{"formula": "C9H5N", "sg": "No. 2", "xc": "r2SCAN+D3(BJ)", "remark": "doubtful", "electron effective mass m* [m₀]": 2.10}
{"formula": "C2MnMo3Sn2", "sg": "No. 156", "xc": "r²SCAN", "density [g/cc]": 8.546, "average nearest-neighbor distance ⟨dNN⟩ [Å]": 2.319, "lattice parameter a [Å]": 3.193, "c [Å]": 13.30, "average distance from the Sn site to its first coordination shell [Å]": 3.138}
{"formula": "ordered Ir2Te1.25S1.75", "sg": "No. 1", "case": "(001) in-plane biaxial strain of -2.4%", "xc": "r²SCAN", "lattice parameter a [Å]": 6.254, "lattice parameter b [Å]": 6.417, "c [Å]": 9.095, "density [g/cc]": 10.92, "average nearest-neighbor distance ⟨dNN⟩ [Å]": 2.409, "shortest center-to-vertex distance in the Te coordination polyhedron [Å]": 2.464}
{"formula": "ordered InSe0.5S0.5", "sg": "No. 8", "xc": "r2SCAN+D3(BJ)", "compression modulus [GPa]": 31}
{"formula": "C6H14Fe2N4O4Se2", "sg": "No. 2", "xc": "HISS", "remark": "doubtful", "electron effective mass m* [m₀]": 8.50}
{"formula": "CNdPRu2", "sg": "No. 63", "xc": "GGA-PBEsol", "volume [Å³/atom]": 15}
{"formula": "TlPbI2Br", "sg": "Pmmm", "case": "at 1.5 GPa", "xc": "GGA-PBEsol", "remark": "doubtful", "electron effective mass m* [m₀]": 0.49}
{"formula": "Ni4Rh", "sg": "No. 139", "case": "(001) in-plane biaxial strain of -1%", "xc": "rVV10", "net magnetic moment μ [μB per atom]": 0.7}
{"formula": "CKN5O2", "sg": "No. 9", "case": "(001) in-plane biaxial strain of -1%", "xc": "r²SCAN", "volume [Å³/atom]": 14}
{"formula": "AsB2In2P3", "sg": "No. 156", "xc": "vdW-DF-cx", "volume [Å³/atom]": 18}
{"formula": "La2Rh4CoBi3", "sg": "P-4m2", "xc": "HSE", "DOS near EF (about ±0.2 eV) [states/eV per atom]": 0.377, "maximum site-projected spin moment [μ_B]": 2.161}
{"formula": "MgAg2ZrSe4", "sg": "I-4", "case": "+3.6% biaxial strain in the (001) plane", "xc": "M06-SX", "theoretical electronic band gap [eV]": 2.9}
{"formula": "Au2Ba3OSr", "sg": "No. 12", "case": "under uniaxial strain of +0.5% in the [010] direction", "xc": "r²SCAN", "longest Sr bond length in the first coordination shell [Å]": 2.490, "avg. transverse strain εT [%]": -0.152}
{"formula": "Ca3Fe2O6", "sg": "No. 167", "xc": "MACE-MPA-0 (machine-learned potential)", "elastic stiffness coefficient c44 [GPa]": 47.17, "polycrystalline Poisson's ratio ν (Hill average)": 0.275, "isotropic aggregate VP [km s⁻¹]": 7.038, "shear sound speed (polycrystalline) [km s⁻¹]": 3.921, "ΘD (elastic) [K]": 563.6}
{"formula": "Ge5Hf6Si", "sg": "No. 5", "xc": "SevenNet-l3i5 (machine-learned potential)", "compression modulus [GPa]": 127}
{"formula": "Nb5W2", "sg": "No. 166", "xc": "r²SCAN", "density [g/cc]": 11.40, "average nearest-neighbor distance ⟨dNN⟩ [Å]": 2.768, "lattice parameter a [Å]": 4.614, "c [Å]": 19.72, "average nearest-neighbor distance at the 8-coordinate Nb site [Å]": 2.832}